Computed values

D03 Mg3Y by r²SCAN → atomic volume 24 Å3/atom
vacancy-ordered double perovskite Br6Cs2Zr (Fm-3m, no. 225) by PBEsol (remark: doubtful) → electron effective mass 1.48 m_0